[r²SCAN+rVV10] ZrO2:Yb (18.8 cat%) in the monoclinic P21/c phase with compensating V_O on 4.69% of sites, fully relaxed, single Zr26Yb6O61 SQS (remark: the monoclinic phase is strongly distorted): effective coordination number of Yb = 6.3, mean bond length of Yb = 2.236 Å, effective coordination number of Zr = 6.4, mean bond length of Zr = 2.133 Å, effective coordination number of O = 3.4, mean bond length of O = 2.151 Å
[r²SCAN+rVV10] polar orthorhombic (Pca21) ZrO2 with Yb on 6.25% of the cation sites and compensating vacancies on 1.56% of the O sites, stress-free, one quasi-random Zr30Yb2O63 cell: effective coordination number of Yb = 6.4, mean bond length of Yb = 2.231 Å, effective coordination number of Zr = 6.7, mean bond length of Zr = 2.144 Å, effective coordination number of O = 3.4, mean bond length of O = 2.147 Å